DFT results

HISS gives a (100)-oriented surface of MnFeAl$_2$ in I$\bar{4}$m2 (5.4 Å film) a density of states within about 0.2 eV of the Fermi energy of 0.201 states/eV per atom, a spin polarization around the Fermi energy of -7.15 % and a maximum local spin moment of 4.146 μB.